First-principles data

ordered AlSb₀.₅As₀.₅ (space group P-4m2), Al-site B (B_Al), alloy with an ordered atomic arrangement; DFT-HSE06; minimum B–As interatomic distance in charge state 0: 2.20 angstrom; magnitude of the B displacement from its lattice site for defect charge 0: 0.03 angstrom
bare Si(100), with buckled dimers (p(2×2)), C atom (bonded to 2 C and O) of intact adsorbed phenol, coverage 0.85 per nm²; r2SCAN on r2SCAN+rVV10 geometries (remark: less sure, as electrons probably drifted into a level that the hole pulls down); QTAIM charge of C in the presence of the core hole, including the hole's charge: -0.63 e; screening electrons gained by the adsorbate with the core hole (Bader count, which overstates charge transfer): 0.36
Si dangling bond (backed by three Si) with added NH2 near the interface of nitrided SiO2 on Si(001), d_int = 1.4 Å (in Si, from interface #1); DFT-HSE06 (remark: one site in one model; the site was built around H, so may be tight; a lower structure may be missing; its depth differs with its charge; not checked against measurements); Eb (positive if bound) relative to an isolated NH₂ radical at fixed charge 0: 3.74 eV; Eb (positive = bound) vs. free NH₂ radical, EF = E_VBM of Si: 3.74 eV; binding energy (positive if bound) relative to a free NH₂ radical, Fermi level at mid-gap of Si: 3.74 eV; Eb relative to an isolated NH₂ radical (positive if bound), EF at the conduction-band minimum of Si: 3.43 eV
non-crystalline In-Ga oxide of metal composition In:Ga = 2:1, O atom (bonded to 2 In and 1 Ga; 3.86 Å from the defect) at an O vacancy holding two H (charge 0; as two H on metals; the missing O was bonded to 1 In and 2 Ga; nearest metals Ga at 2.0 Å, Ga at 2.1 Å, In at 2.4 Å, In at 2.9 Å and Ga at 3.6 Å); DFT-r2SCAN (remark: not checked against measurements; a learned potential made the glass; with the core hole its sign may differ); O 1s binding energy shift without final-state effects, relative to the O average in the defect-free film: -0.23 eV; defect-induced initial-state shift in the O 1s binding energy of the same atom: -0.02 eV
interstitial B in the Cu(100) subsurface, areal boron concentration 1.7 nm⁻², lowest-energy configuration with the atom in the first 2.15 Å below the surface; RPBE on rescaled rev-vdW-DF2 geometries (remark: the same calculation in rev-vdW-DF2 missed its lab check on pure metals; a host atom moved far off its site; metastable, as a structure with a displaced host atom lies lower); boron absorption energy (gas reference: BH₃ minus 3/2 H₂, negative for exothermic uptake): 0.49 eV; relative energy vs. surface B: 0.36 eV
(100) slab of the tetragonal P42/nmc polymorph of ZrO₂ between short-circuited Ru(0001) capacitor plates, 8 cation planes thick, clamped to the polar phase's lattice, pseudocubic indices, fourfold axis in the plane along the polar phase's long axis, hcp Ru strained to fit the film, abrupt single-domain model, at the narrower of its two interfaces; r2SCAN+rVV10 (remark: not checked against measurements; the electrode is strained by up to 5.5%; the film's middle turned polar; the film reconstructed here); density of atomic contacts across the interface between film-side O and electrode-side Ru: 10.0 per nm²; d_min(O_film–Ru_electrode): 1.97 angstrom; mean interfacial bond length between film O and electrode Ru: 2.12 angstrom; density of atomic contacts across the interface between film-side Zr and electrode-side Ru: 27.5 per nm²; d_min(Zr_film–Ru_electrode): 2.87 angstrom; mean interfacial bond length between film Zr and electrode Ru: 3.36 angstrom
near-interface Ge dangling bond with two Si and one Ge back-bonds at SiO₂ on strain-relaxed Si₀.₅Ge₀.₅(001), 0.5 Å into the Si0.5Ge0.5 from interface 2, total charge 0, reaction: Ge-H + H′2 → Ge-H′ + HH′; HSE06 + transition-state theory with a kT/h prefactor (remark: one path at one site in one model; this method missed its lab check); base-10 logarithm of the zero-point-corrected forward rate in s⁻¹ at 125 °C: -14.7; base-10 logarithm of the zero-point-corrected forward rate in s⁻¹ at 400 °C: -3.2; decadic logarithm of the ZPVE-corrected rate constant of the reverse reaction in s⁻¹ at 125 °C: -14.7; decadic logarithm of the ZPVE-corrected rate constant of the reverse reaction in s⁻¹ at 400 °C: -3.2
4H-SiC(0001), with one H on each top Si atom, reaction Si-H* + InMe3 → Si-InMe2* + CH4 (ligand exchange on a hydrogen-ended surface), 0.98 nm² cell; transition-state theory on rev-vdW-DF2//r2SCAN+rVV10 (remark: not checked against measurements; on the hexagonally stacked one of this polytype's two terraces); log10 of the gas-surface reaction rate per available site (s⁻¹) at a reactant partial pressure of 1 Torr and 100 °C: -17.0; log10 of the gas-surface reaction rate per available site (s⁻¹) at a reactant partial pressure of 1 Torr and 200 °C: -13.4; log10 of the gas-surface reaction rate per available site (s⁻¹) at a reactant partial pressure of 1 Torr and 300 °C: -11.1; log10 of the gas-surface reaction rate per available site (s⁻¹) at a reactant partial pressure of 1 Torr and 400 °C: -9.4; log_10 k(100 °C) for barrier crossing by the adsorbed reactant (k in s⁻¹): -9.0; log_10 k(200 °C) for barrier crossing by the adsorbed reactant (k in s⁻¹): -4.5
Mg in place of Ti at the coincidence-lattice heterointerface of C54 TiSi₂(001) and Si-terminated 3C-SiC(111), 1 solute atom/0.59 nm², supercell matching 3:7 surface cells, rotation θ = 10.7°, ε(SiC) = 1.6%, 1%, with a < b < c; RPBE (remark: the same calculation in r2SCAN missed its lab check; an idealized interface, with no sites tried inside the SiC; includes a transfer of charge that parted faces wouldn't have); ΔW_sep per solute atom (Rice-Wang), solute on the SiC fracture surface, negative for embrittlement: -1.14 eV
tetragonal (P42/nmc) HfO₂ co-doped with 6.25 at.% Sr and 12.5 at.% Ta (cation basis), 0 GPa, Hf₂₆Ta₄Sr₂O₆₄ quasirandom supercell, single configuration; HSE06 on r2SCAN+rVV10 geometries (remark: not checked against measurements; the tetragonal cell is distorted, and is tetragonal only on average); calculated band gap (counting any defect levels): 5.06 eV
amorphous In-Ga-Zn oxide (In:Ga:Zn = 4:2:3), O atom (bonded to 3 In; 3.07 Å from the defect) at an O vacancy holding one H (charge -1; as H on metal; the missing O was bonded to 1 In, 1 Ga and 2 Zn; nearest metals Ga at 1.7 Å, Zn at 1.9 Å, Zn at 1.9 Å, In at 2.6 Å and Ga at 3.2 Å); HSE06 on r2SCAN geometries (remark: such values missed their lab check; a learned potential made the glass; metals trap two of the electrons, and in HSE06 such forms are almost never as stable as charge +1); ¹⁷O quadrupole coupling constant (C_Q): 6.26 MHz
Ir(111) surface with a 1/4 ML (2×2) oxygen overlayer in fcc hollow sites, Mo atom (in Cl4Mo; bonded to 4 Cl, and to O and 2 Ir of the surface) of reacted MoCl5 (split into Cl4Mo (on Ir and O) and Cl (on Ir)), 0.98 nm⁻² coverage; RPBE ΔSCF on r2SCAN+rVV10 geometries (remark: its lab check passed, but had no case like this; its calibration, in a metal, may not carry over; other products may be lower; less sure for a transition metal in a compound); Mo 3d5/2 binding energy (referenced to the Fermi level, calibrated to one measured line): 229.26 eV
bare Pd(111), reaction CoCp(CO)2 → Co(C5H5)(CO)* + CO* (dissociative adsorption), 1.05 nm² cell; r2SCAN+rVV10 (remark: r2SCAN+rVV10's magnetism here may be an artefact); zero-point correction to Ea from the adsorbed state: -0.05 eV; zero-point energy correction to the transition-state energy relative to the separated reactants: -0.07 eV; zero-point vibrational energy (ZPVE) correction to the adsorption energy of the reactant before it reacts: -0.03 eV; zero-point vibrational contribution to the energy of reaction, with the separated reactants as the zero of energy and the product as the final state: -0.06 eV
Ge-Ge bond cleavage by F⁻ in the germanium cluster model GeH₂(GeH₃)-GeH₃ in water, 1 M etchant, +6 explicit H2O, direct reaction, no adduct formed; LC-ωPBE-D3(BJ)/SMD//B3LYP-D4 (remark: this method missed its lab check; the change with temperature is unreliable; ωB97M-V's barriers for Ge and SiGe are far above those from measured etch rates); log10(k_Eyring/s⁻¹) per bond at 80 °C with 1 mol/L etchant: -11.7
hexagonal La₂O₃, interstitial Br atom (Brᵢ), at the lowest point of the migration energy curve; DFT-HSE06 (remark: not checked against measurements); trace of the relaxation volume tensor for q = +1, EF at the VBM: 37.0 Å^3; relaxation volume of the defect with charge +1, electron chemical potential at the CBM: 37.9 Å^3
Sn substituting for Zr in amorphous Cu₅₀Zr₅₀, mean of the per-site values; DFT-r2SCAN (remark: not checked against measurements; a learned potential made the glass; only 1 site gave a value; sites were chosen for an easy hop of the host's atom); binding energy to a neighboring Zr vacancy (positive = attractive): 0.11 eV; Em (hop into adjacent Zr vacancy): 0.50 eV